Calculations on a Si dangling bond back-bonded to three O atoms near the interface of SiO2 on the polar (0001) and (000-1) faces of 4H-SiC (4.6 Å into the amorphous SiO2 from interface 1, the Si face, (0001), of 4H-SiC against SiO2, total charge 0, reaction: Si• + HF → Si-F + H) with LC-ωPBE (remark: one path at one site in one model; the released atom ends up bonded, not free; an end point may not be fully relaxed; the reactants have a lower arrangement; not checked against measurements) yield a reaction energy of -3.39 eV.
With HSE06, we obtain for oxygen vacancy near the a-SiO2/a-InGaZnO4 interface (model 2) (6.6 Å into the amorphous InGaZnO4 from interface 1, total charge +2, reaction: H in the O vacancy + H on a nearby anion → the vacancy + H2) (remark: one path at one site in one model; the end is hardly a minimum; the reactants have a lower arrangement; not checked against measurements) a reaction energy of 1.46 eV.
With r2SCAN, we obtain for Si_2O≡Si dangling bond near the Si(001)/SiO2 interface (1.2 Å into the Si from interface 1, total charge 0, reaction: Si• + NH3 → Si-NH2 + H) (remark: one path at one site in one model; the released atom ends up bonded, not free; an end point may not be fully relaxed; the path dips below its end; not checked against measurements) a reaction energy of -0.25 eV.
With r2SCAN, we obtain for a threefold-coordinated Si atom with one dangling bond and three N neighbours, near the interface between Si3N4 and the polar faces of GaN (5.1 Å into the amorphous Si3N4 from interface 2, the N face, (000-1), of GaN against Si3N4, total charge 0, reaction: Si• + HF → Si-F + H) (remark: one path at one site in one model; the start was held apart, and is no minimum; the path dips below its start; not checked against measurements) a reaction energy of -0.32 eV.
Calculations on a dangling bond on a Si atom with two Si-Ge bonds and one Si-O bond near the interface of a HfO2/SiO2 gate stack on Si0.75Ge0.25(001) pseudomorphically strained to Si (0.4 Å into the Si0.75Ge0.25 from interface 4, the lower (001) face of Si0.75Ge0.25 against SiO2, total charge 0, reaction: among the atoms of Si• + H2S, a step that breaks Hf-S and forms Si-S and Hf-H) with HSE06 (remark: one path at one site in one model; not checked against measurements) yield a reaction energy of 0.46 eV.
With HISS, we obtain for oxygen vacancy (V_O) close to the interface between amorphous HfO2 and amorphous InGaZn4O7 (0.6 Å into the amorphous InGaZn4O7 from interface 1, total charge 0, reaction: the O vacancy + H2 → 2 H on its cations) (remark: one path at one site in one model; the H2 is bound to the site; the reactants have a lower arrangement; the products have a lower arrangement; not checked against measurements) a reaction energy of -1.43 eV.
Calculations on a near-interface C dangling bond with three Si back-bonds at Al2O3/4H-SiC(0001) (1.0 Å into the 4H-SiC from interface 2, the C face, (000-1), of 4H-SiC against Al2O3, total charge +1, reaction: among the atoms of C-H + H on an anion, a step that breaks C-H, O-Al and O-H and forms C-H, O-H and Al-O) with r2SCAN (remark: one path at one site in one model; not checked against measurements) yield a reaction energy of 0.49 eV.
With HISS, we obtain for an As dangling bond (back-bonded to two Ga and one Al) near the Al2O3/As-terminated GaAs(001) interface (1.0 Å into the GaAs from interface 2, the lower As-terminated (001) face of GaAs against Al2O3, total charge +1, reaction: among the atoms of As-H + H in a bond of the channel, a step that breaks As-Al and As-H and forms As-H and Ga-As) (remark: one path at one site in one model; not checked against measurements) a reaction energy of -1.06 eV.
Calculations on oxygen vacancy (V_O) in the vicinity of the Si4O5N2/Si(001) interface (0.8 Å into the amorphous Si4O5N2 from interface 1, total charge 0, reaction: among the atoms of Si-Si + H2, a step that breaks H-H and forms Si-H and Si-H) with r2SCAN (remark: one path at one site in one model; not checked against measurements) yield a reaction energy of -2.08 eV.
Calculations on a threefold-coordinated Ga atom with one dangling bond and three N neighbours, near the interface between Si3N4 and the polar faces of Al0.25Ga0.75N (0.6 Å into the Al0.25Ga0.75N from interface 1, the metal face, (0001), of Al0.25Ga0.75N against Si3N4, total charge 0, reaction: among the atoms of Ga• + HF, a step that breaks Al-H and N-H and forms H-H) with RPBE (remark: one path at one site in one model; a carrier stays in the bands, so the reacting atoms have another charge; not checked against measurements) yield a reaction energy of 0.80 eV.